Computed values

At the r2SCAN level, a neutral O-site vacancy (v_{O}) (site 3 of 5) in Ni2VPO7 (space group Cm, No. 8) (supercell size: 33 atoms, reference: pure elements) shows a defect formation energy of 4.73 eV.